DFT results

| crystal | space group | case | method | formation energy [eV per atom] | experiment |
|---|---|---|---|---|---|
| AlSb | Cm | started as Cm | DFT (PBEsol) | 0.08 | AlSb (sphalerite, F-43m): formation enthalpy -12.44 kcal/mol (298 K, extrapolated from 800 K with constant ΔCp, solid-electrolyte emf) |